Computed values

formula & space group & theory & result \\
\hline
ScZrRuZn & P4mm & DFT-r2SCAN & elastic tensor component C$_{11}$ 218 GPa; elastic tensor component C$_{12}$ 80.4 GPa; elastic tensor component C$_{13}$ 84.9 GPa; elastic tensor component C$_{33}$ 158 GPa; elastic tensor component C$_{44}$ 59.9 GPa; elastic tensor component C$_{66}$ 68.7 GPa \\
Cu2As2O7 & C2/c & DFT-r2SCAN & elastic tensor component C$_{11}$ 66.9 GPa; elastic tensor component C$_{12}$ 40.1 GPa; elastic tensor component C$_{13}$ 52.5 GPa; elastic tensor component C$_{22}$ 210 GPa; elastic tensor component C$_{23}$ 101 GPa; elastic tensor component C$_{33}$ 177 GPa \\